Computed values

Formula  Space group  System  Functional  Remark  Result
NbP  I41md  free-standing 1.75 nm thick (112) film, 16 atomic layers, unlike faces with the top one Nb-terminated  PBEsol on rescaled r²SCAN geometries  functionals differ widely on its moments  electronic density of states at the Fermi energy, N(E$_{F}$) 0.274 states/(eV atom)
intermediate in the aqueous cleavage of the Si-O bond of Si(CH3)(OH)2-OSiH3 (a cluster model of a low-k organosilicate) by H3PO4  -  1 further explicit water, etchant at 1 mol/L, associative path; at this point: adduct  ωB97M-V/SMD//B3LYP-D4  -  WBI of the Si–O bond to the leaving group 0.28; central Si atomic charge (IAO) 1.79 e; IAO-derived partial atomic charge on the O being displaced -0.85 e
MgZn$_{3}$Se$_{4}$  P$\bar{4}$3m  interstitial iron atom, ordered phase of the alloy  r²SCAN with HSE06 band edges  a lower state may be missing; less sure for a partly filled d or f shell; the host's gap may be too narrow  (2+/+) level relative to the valence band maximum 1.06 eV; (2+/+) level's depth below the conduction band minimum 1.57 eV; (+/0) level relative to the valence band maximum 2.54 eV; (+/0) level's depth below the conduction band minimum 0.10 eV
aqueous-phase scission of the titanium–oxygen bond in TiF$_{3}$-OTi(OH)$_{3}$ (a molecular model for TiO$_{2}$) by the OH⁻ ion  -  explicit solvation by 3 extra waters, 1 molar etchant, hydrolytic mechanism  ωB97M-V/SMD//B3LYP-D4  this method missed its lab check; the change with temperature is unreliable; rough, as its top isn't a saddle; the metal has fewer neighbors than in many solids, so may react far more easily than its film; the metal may hold too few waters; ωB97M-V's barriers on metals are below measured ones; forms with a further bridge, which can be much lower, were left out  ΔG‡ at 80 °C (maximum rise in G from the reactants or any prior minimum) 29.1 kJ mol⁻¹; base-10 logarithm of the per-bond Eyring rate in s⁻¹ at 80 °C and an etchant concentration of 1 mol L⁻¹ 8.6
gas-phase protolysis Ta((CH3)3CN)(N(CH3)2)3 + (CH3)2NNH2 → Ta(CH3N(CH3)NH)((CH3)3CN)(N(CH3)2)2 + HN(CH3)2  -  -  PBE0-D3(BJ)//ωB97X-D3(BJ)  the same calculation in ωB97M-V missed its lab check on activation energies  enthalpy of the singlet transition state relative to the separated reactants at 298 K 11.0 kJ mol⁻¹
saddle point for the gas-phase TaH$_{3}$(CH$_{3}$O)$_{2}$ + H$_{2}$ → TaH$_{4}$(CH$_{3}$O) + CH$_{3}$OH protonolysis reaction  -  singlet PES  ωB97X-D3(BJ)  -  length of the breaking Ta–O bond 2.09 angstrom; Mayer bond order of the breaking Ta–O bond 0.57; H···H distance (breaking bond) 1.14 angstrom; MBO of the breaking H–H bond 0.37; forming Ta–H bond length 1.99 angstrom; Mayer bond order of the forming Ta-H bond 0.53
gas-phase dissociative ionization e⁻ + BH(tBu)2 → BH(tBu)⁺ (rearranged) + tBu + 2 e⁻  -  -  ωB97M-V//ωB97X-D3(BJ)  not checked against measurements  thermochemical reaction threshold ΔE(0 K) 9.70 eV
monoclinic zirconium(IV) oxide  P2$_{1}$/c  vacancy-niobium pair ($\mathrm{V_{O}}$–$\mathrm{Nb_{Zr}}$), charge -2, spin 1/2, on the O site with 4 Zr at a mean 2.21 Å, about C1 symmetry, nucleus: O with 3 Zr at 2.04 to 2.17 Å, 3.55 Å from the atom with the most spin  r²SCAN on HSE06 geometries  in a test radical the isotropic part was over 25% off the all-electron value  isotropic hyperfine parameter a for ¹⁷O -8.79 MHz; anisotropic ¹⁷O hyperfine coupling constant b (A∥ = a + 2b) -3.16 MHz
wurtzite GaN  P63mc  Ca on Ga's site next to Mn on Ga's site, charge -1, spin 2, about Cs symmetry, nucleus: Ga with 4 N at 1.94 to 1.95 Å, 3.12 Å from the atom with the most spin, mean of 2 alike  PBEsol on HSE06 geometries  the sign means little, as η is near 1  ⁶⁹Ga nuclear quadrupole coupling eQV_zz/h 2.49 MHz
HfZrO4  Pc  C on O's site, on the O site with 2 Hf + 2 Zr neighbours at a mean 2.19 Å, net spin 0 μB at charge +2 and 1 μB at charge +1, in a metastable form at charge +1  r²SCAN  it has rearranged away from the named sites; one charge is never the lowest (negative U); from an extrapolated curve; such barriers missed their lab check, and real ones can be far lower  ΔE$_{b}$ for electron capture, q = +2 (classical, from potential energy curves along the configuration coordinate) 0.00 eV; Marcus activation energy for electron capture by the defect in charge state +2 0.00 eV
zinc monoxide  -  tin-copper pair ($\mathrm{Sn_{Zn}}$–$\mathrm{Cu_{Zn}}$), charge +2, spin 1/2, about C1 symmetry, nucleus: O with 1 Cu at 1.89 Å and 3 Zn at 1.95 to 2.01 Å, 1.89 Å from the atom with the most spin  HSE  -  principal component of A(¹⁷O) with the smallest absolute value -6.42 MHz; oxygen-17 hyperfine interaction tensor eigenvalue with the middle absolute value -6.93 MHz; oxygen-17 hyperfine interaction tensor eigenvalue farthest from zero -42.0 MHz; core spin-polarisation contribution to A$_{iso}$(¹⁷O) 9.22 MHz
O-deficient, Be-doped monoclinic Hf$_{0.5}$Zr$_{0.5}$O$_{2}$ (P21/c), 3.12% of cation sites holding Be and 1.56% of O sites empty for charge neutrality  -  lattice-matched to the polar phase's (001) plane under +2% biaxial strain, own minimum-energy orientation, cation disorder from a single Zr$_{16}$Hf$_{15}$BeO$_{63}$ SQS  r²SCAN  not checked against measurements  total energy relative to the ferroelectric orthorhombic (Pca2_1) film -86.0 meV per formula unit
surface reaction Ru(C2H5)Cl3(ads) + H(ads) → RuCl3(ads) + C2H6(ads) on Al/Ru-terminated RuAl(110)  -  -  r²SCAN+rVV10//rev-vdW-DF2  this method puts whole depositions too far uphill; the slab's lower magnetic state isn't used  surface reaction energy ΔE, each adsorbate in its own cell 0.69 eV
a-InGaZnO$_{4}$ with 6.9 surface OH sites per nm²  -  band of the bend of OH bonded to two Zn (the higher in wavenumber of 2 such; one mode per cell) at the reacting site after the step O-H* + MoO2Cl2 → O-MoO2Cl* + HCl, cell area 1.2 nm²  GGA-PBEsol  not checked against measurements; one small patch, and a learned potential made the glass; the product may have lower forms; rough, from few k-points  IR intensity per cell summed over both in-plane directions 770 km/mol
a Si vacancy near the interface of Si4O5N2 on Si(001)  -  3.4 Å into the Si from interface 1  TASK  one site in one model; one charge is only metastable; a nearby site is lower; a lower state of another sort isn't counted; the same calculation in HSE06 missed its lab check  E(+2/+1) − E$_{V}$, with E$_{V}$ of Si -0.42 eV
CH$_{3}$ adsorbate on Ru(10$\bar{1}$5) predosed with 0.6 p-cymene per square nanometre  -  1.69 nm² cell, cymene: p-cymene  RPBE//rev-vdW-DF2  the same calculation in rev-vdW-DF2 missed its lab check on clean surfaces; the search may have missed a lower arrangement of the layer  ΔE$_{ads}$ (negative for stable adsorption) -2.00 eV
H$_{3}$O⁺-promoted hydrolysis of the Si–N bond of the Si3N4 model cluster Si(NH$_{2}$)$_{2}$(OH)-NHSiH$_{3}$ in water  -  explicit solvation by 4 further H2O, 1 mol dm⁻³ etchant, by an associative mechanism  r²SCAN-D4/SMD//B3LYP-D4  this method missed its lab check  ΔG(separated reactants → adduct Int4) at 25 °C -38.4 kJ mol⁻¹; free energy of TS5 (3 H transfers) relative to isolated reactants at 25 °C -23.4 kJ mol⁻¹; G$_{rel}$ of the 5th intermediate (adduct, T = 25 °C, referenced to separated reactants) -76.4 kJ mol⁻¹; ΔG(TS6, Si–N cleavage) vs. separated reactants at 25 °C -51.1 kJ mol⁻¹; ΔG$_{PC}$ relative to isolated reactants (T = 25 °C) -116.6 kJ mol⁻¹
gas-phase pre-insertion complex of Pt(CH$_{3}$)$_{2}$(CO)$_{2}$ and SiF$_{2}$ leading to Pt(SiF$_{2}$CH$_{3}$)(CH$_{3}$)(CO)$_{2}$  -  spin singlet  PBE0-D3(BJ)//ωB97X-D3(BJ)  not checked against measurements  enthalpy at 298 K with respect to the infinitely separated reactants -46.9 kJ mol⁻¹
gas-phase dissociative electron attachment e⁻ + SnEt4 → SnEt3⁻ + C2H5  -  -  CCSD(T)//ωB97X-D3(BJ)  not checked against measurements  thermochemical reaction threshold ΔE(0 K) 1.14 eV
AlSb  F-43m  Ba on Al's site, in the growth that favours it most, with chemical potentials relative to the elements of -2.43 eV for Ba and -0.35 eV for Al  r²SCAN+rVV10 with HSE06 band edges  not converged with the cell's size; not checked against measurements  ΔE$_{f}$(q = +1) with the Fermi energy at the VBM 2.53 eV; ΔE$_{f}$(q = 0) with the Fermi energy at the VBM 2.98 eV; ΔE$_{f}$(q = -1) with the Fermi energy at the VBM 3.83 eV; formation energy for E$_{F}$ in the middle of the band gap 2.95 eV
a-InGaO (In:Ga = 2:1)  -  O atom (neighbours In at 2.05 Å (which has 7 O), In at 2.09 Å (5 O), Ga at 2.11 Å (5 O), In at 2.14 Å (5 O); 2.52 Å from the defect) at interstitial H (charge -1; as H on metal; nearest metals Ga at 1.6 Å, In at 2.1 Å, In at 2.6 Å, In at 3.2 Å and In at 3.5 Å)  HSE06 on r²SCAN geometries  such values missed their lab check; a learned potential made the glass; usually not the lowest form at this charge  ¹⁷O quadrupole coupling C_Q (eQV_zz/h) 2.23 MHz; electric-field-gradient (EFG) asymmetry η 0.58
bare rutile SnO$_{2}$(110)  -  ordered monolayer of the carboxylic acid C12H24O3 (R-COOH → RCOO* + H*, R = 11-hydroxyundecyl, H* on a surface anion)  r²SCAN+rVV10 on rev-vdW-DF2 geometries  not checked against measurements; sensitive to the slab's thickness; a small difference, which magnifies errors; at one density or more, not every molecule is bonded to the surface; at one density or more, protons moved, so the layer isn't quite the equation's product  incremental reaction energy per added molecule (3.11 → 4.66 nm⁻², negative if exothermic) -2.0 eV
AlI$_{3}$* dissociating to AlI$_{2}$* + I* on Al/Ni-terminated NiAl(110) at 1.2 iPr-amd/nm²  -  1.64 nm² cell, iPr-amd: N,N'-diisopropylacetamidinate  r²SCAN+rVV10//rev-vdW-DF2  the same calculation in rev-vdW-DF2 missed its lab check on clean surfaces' barriers; no saddle was found on the path  maximum energy along the proposed reaction path, relative to the gas-phase reactant -2.20 eV
surface-hydroxylated anatase TiO$_{2}$(001) (4.7 OH_t/nm²)  -  C atom (in C7H18NSi, which has no bond to the surface; bonded to 2 H and 2 C; one of 2 alike) of reacted trimethyl(pyrrolidino)silane (turned into C7H18NSi (with H from the slab, with no bond to the surface)), areal coverage of 0.78 per square nanometer  r²SCAN ΔSCF on r²SCAN+rVV10 geometries  its lab check passed, but had no case like this; the real surface's full reconstruction is left out; other products may be lower  C 1s core-level binding energy (CLBE, from the surface's pre-adsorption vacuum level, aligned to one measured peak) 290.94 eV
subsurface H interstitial in Si-terminated C49-TiSi$_{2}$(021)  -  axes a < c < b, the most weakly bound atom of an adsorbed layer of 9.8 H atoms/nm² (8 per cell), with the others left on the surface, most stable site 2.37 to 4.73 Å deep  r²SCAN+rVV10 on rescaled rev-vdW-DF2 geometries  the same calculation in rev-vdW-DF2 missed its lab check on pure metals; the real surface would probably be partly covered by its own adatoms; metastable, as a structure with another adatom moved lies lower  energy relative to the adsorbed state H* 1.22 eV
beta-Ga2O3  C2/m  Be on Ga's site next to Si on Ga's site, charge 0, at a 4-fold site of Ga, C1 symmetry, local vibrational mode: the 4th highest of 4, mostly of atoms other than the defect's Si and Be  r²SCAN  its lab check passed, but had no case like this; may lie within the host's longitudinal optical band  harmonic frequency 820 cm-1
magnesium monoxide  -  hydrogen-titanium pair ($\mathrm{H_{i}}$–$\mathrm{Ti_{Mg}}$), charge state 0, C_3v symmetry  HSE06 at r²SCAN's lattice  -  length of the defect's H-Ti bond 1.618 angstrom
(Sb, N) co-doped anatase TiO$_{2}$ (1 Sb_Ti + 1 N_O in 16 f.u.)  -  lowest-energy arrangement found, σ = 0, space group Pm, anatase reference axes with a ≤ b, monodomain at 0 K, constant strain  GGA-PBEsol  the same calculation in r2SCAN+rVV10 missed its lab check  dielectric constant along b between fields of ±1 MV/cm 57.0; ΔP$_{b}$ at 1 MV/cm (stiffer polarity) 4.95 μC/cm²; energy storage density at 1 MV/cm along b, in the stiffer direction 2.46 J/cm³; field-induced polarization at 1 MV/cm along b in the softer sense 4.97 μC/cm²; energy stored per unit volume in a 1 MV/cm field along the softer of the ±b directions 2.48 J/cm³
rhombohedral lanthanum aluminium oxide  R$\bar{3}$c  tungsten atom occupying a lanthanum lattice site, best-case growth conditions for incorporation, μ_W = 0 eV and μ_La = -4.83 eV with the elemental standard states as zero  r²SCAN with HSE06 band edges  not checked against measurements  ΔE$_{f}$(q = +3) with the Fermi energy at the VBM -4.35 eV; ΔE$_{f}$(q = +2) with the Fermi energy at the VBM -1.54 eV; ΔE$_{f}$(q = +1) with the Fermi energy at the VBM 0.63 eV; ΔE$_{f}$(q = 0) with the Fermi energy at the VBM 4.45 eV; ΔE$_{f}$(q = -1) with the Fermi energy at the VBM 9.17 eV; ΔE$_{f}$(q = -2) with the Fermi energy at the VBM 14.42 eV
gaseous TiO(OH)2  -  name: dihydroxooxotitanium  binary-encounter-Bethe (BEB) theory on G0W0 levels//ωB97X-D3(BJ)  not checked against measurements  electron-impact ionization rate constant (Maxwellian EEDF, T$_{e}$ = 2 eV) 1.3e-16 m³/s; electron-impact ionization rate constant (Maxwellian EEDF, T$_{e}$ = 3 eV) 1.3e-15 m³/s; electron-impact ionization rate constant (Maxwellian EEDF, T$_{e}$ = 5 eV) 1e-14 m³/s; electron-impact ionization rate constant (Maxwellian EEDF, T$_{e}$ = 10 eV) 5.7e-14 m³/s
heteroepitaxial Si$_{0.5}$Ge$_{0.5}$ on Si(001) constrained to the substrate's in-plane lattice constant  -  Ge atom (bonded to 2 Ge at 2.46 Å and 1 Si at 2.46 Å; 3.6 Å from the defect's centre; 4.7 Å into the Si0.5Ge0.5 from the interface) at a Si vacancy (charge -2; 2.1 Å into the Si0.5Ge0.5 from the interface) in a stack  PBEsol ΔSCF on HSE06 geometries  atoms' shifts narrowly missed their lab check; one small model of the interface  Ge 2p core-level shift relative to the mean binding energy inside defect-free Si$_{0.5}$Ge$_{0.5}$ -0.80 eV; Ge 2p ΔBE (initial-state part, ref. mean BE inside Si$_{0.5}$Ge$_{0.5}$ without the defect) -0.72 eV; core-hole screening term in the germanium 2p photoemission shift from the mean line inside the Si$_{0.5}$Ge$_{0.5}$ before the defect is introduced -0.08 eV
amorphous mixed oxide of indium, gallium and zinc in the atomic proportions 1:2:1  -  O atom (bonded to 2 Ga and 1 Zn; 2.76 Å from the defect) at interstitial H (charge -1; as a hydroxyl; nearest metals Zn at 2.5 Å, Ga at 2.5 Å, Ga at 2.6 Å, Zn at 2.9 Å and Ga at 3.1 Å)  LAK on r²SCAN geometries  such values missed their lab check; a learned potential made the glass; it may ionize in a larger cell; metals trap two of the electrons, and in HSE06 such forms are almost never as stable as charge +1; includes a lasting rearrangement of the glass  ¹⁷O quadrupole coupling C_Q (eQV_zz/h) 4.90 MHz